First-principles data

[r2SCAN+rVV10] S2 Zr1, isolated sheet: VBM depth below vacuum = 6.8 eV
[rev-vdW-DF2] (110)-oriented Bi1 Ga1 Zn1 surface [#216], 9.3 Å thick: VBM depth below vacuum = 4.1 eV
[LDA] MoSSe [Pmmn], sheet, 4 layers: VBM depth below vacuum = 5.5 eV
[HSE] (010)-oriented Bi1 La1 O3 surface [#14], 9.5 Å thick: VBM depth below vacuum = 5.4 eV